Computed values

Compound	Space group	Method	Result
LaI2Br	Cmcm, no. 63	r2SCAN+rVV10	magnetization M 0.00 μ_B/atom
HfTiZn	I4mm, no. 107	isotropic Eliashberg theory in PBEsol	Tc (isotropic Migdal–Eliashberg) 2.1 K